r2SCAN gives an Ru atom inserted into amorphous MgAl2O4 (charge: +1, configurational average over supercells) (remark: not checked against measurements; a learned potential made the glass; a lower path may be missing) an Em (10 Å, from lowest-energy site) of 2.21 eV. PBEsol on r2SCAN geometries predicts that an Ti atom inserted into amorphous Si4O5N2 (charge: 0, configurational average over supercells) (remark: not checked against measurements; a learned potential made the glass; an electronic state is unsure) has an Em (10 Å, from lowest-energy site) of 2.85 eV. HSE06 on r2SCAN geometries predicts that an Mn atom inserted into amorphous Al2O3 (charge: 0, configurational average over supercells) (remark: not checked against measurements; a learned potential made the glass; charge or spin leaves the guest in some cells; an electronic state is unsure; a lower path may be missing) has an Em (10 Å, from lowest-energy site) of 2.63 eV. r2SCAN predicts that an Ir atom inserted into amorphous Nb2O5 (charge: +1, configurational average over supercells) (remark: not checked against measurements; a learned potential made the glass) has an Em (10 Å, from lowest-energy site) of 2.34 eV. r2SCAN+rVV10 on r2SCAN geometries predicts that an interstitial W atom in fluorinated silicate glass (SiOF) containing 7% F (charge: +1, configurational average over supercells) (remark: not checked against measurements; the glass is a bond-switching model; a lower path may be missing) has an Em (10 Å, from lowest-energy site) of 2.05 eV. r2SCAN gives an W atom inserted into amorphous HfO2 (charge: +5, configurational average over supercells) (remark: not checked against measurements; a learned potential made the glass; a saddle is unconfirmed; a lower path may be missing) an Em (10 Å, from lowest-energy site) of 6.82 eV. DD-PBE0 on r2SCAN geometries predicts that an Ti atom inserted into amorphous Al3O3N (charge: 0, configurational average over supercells) (remark: not checked against measurements; a learned potential made the glass; charge or spin leaves the guest in some cells; an electronic state is unsure) has an Em (10 Å, from lowest-energy site) of 3.37 eV. r2SCAN gives an La atom inserted into amorphous La2Si2O7 (charge: +3, configurational average over supercells) (remark: not checked against measurements; a learned potential made the glass) an Em (10 Å, from lowest-energy site) of 4.28 eV. PBEsol on r2SCAN geometries gives Bi dissolved interstitially in amorphous silicon nitride SiN:H with 20% H (charge: 0, configurational average over supercells) (remark: not checked against measurements; the glass is a bond-switching model; a lower path may be missing; charge or spin leaves the guest in some cells; an electronic state is unsure) an Em (10 Å, from lowest-energy site) of 3.63 eV. HSE06 on r2SCAN geometries gives an extra Mg atom in amorphous La2O3 (charge +2, mean over cells) (remark: not checked against measurements; a learned potential made the glass; may be too low, as a lower state was found; a lower path may be missing) an Em (10 Å, from lowest-energy site) of 3.31 eV. PBEsol on r2SCAN geometries predicts that Mo dissolved interstitially in amorphous silicon nitride SiN:H with 20% H (charge: 0, configurational average over supercells) (remark: not checked against measurements; the glass is a bond-switching model; a lower path may be missing; the glass settles at the lowest site, which raises the barrier; may be too low, as a lower state was found) has an Em (10 Å, from lowest-energy site) of 3.37 eV. r2SCAN gives an Mo atom inserted into amorphous CaMgSi2O6 (charge: +3, configurational average over supercells) (remark: not checked against measurements; a learned potential made the glass; a lower path may be missing) an Em (10 Å, from lowest-energy site) of 4.28 eV. r2SCAN gives an La atom inserted into amorphous Al3O3N (charge: +3, configurational average over supercells) (remark: not checked against measurements; a learned potential made the glass) an Em (10 Å, from lowest-energy site) of 4.71 eV. PBEsol on r2SCAN geometries predicts that an La atom inserted into amorphous ZrSiO4 (charge: +3, configurational average over supercells) (remark: not checked against measurements; a learned potential made the glass) has an Em (10 Å, from lowest-energy site) of 2.89 eV. DD-PBE0 on r2SCAN geometries predicts that an extra Be atom in organosilicate glass (SiCOH) with two methyl groups to three Si (charge 0, mean over cells) (remark: not checked against measurements; the glass is a bond-switching model; charge or spin leaves the guest in some cells; a lower path may be missing) has an Em (10 Å, from lowest-energy site) of 3.58 eV. HSE06 on r2SCAN geometries gives an Y atom inserted into amorphous ZrO2 (charge: +3, configurational average over supercells) (remark: not checked against measurements; a learned potential made the glass; a lower path may be missing) an Em (10 Å, from lowest-energy site) of 4.65 eV. HSE06 on r2SCAN geometries gives an Ir atom inserted into amorphous HfAl2O5 (charge: 0, configurational average over supercells) (remark: not checked against measurements; a learned potential made the glass; a lower path may be missing; the glass settles at the lowest site, which raises the barrier) an Em (10 Å, from lowest-energy site) of 2.61 eV. HSE06 on r2SCAN geometries predicts that an Ir atom inserted into amorphous Ga2O3 (charge: 0, configurational average over supercells) (remark: not checked against measurements; a learned potential made the glass; charge or spin leaves the guest in some cells; an electronic state is unsure) has an Em (10 Å, from lowest-energy site) of 3.11 eV.